DFT results

With PET-OMat-S (machine-learned potential), we obtain for LiFeF6 (space group No. 148) (+5.4% [0001]/[11-20] shear strain) (remark: without LO-TO splitting) an ω_max(Γ) of 615 1/cm.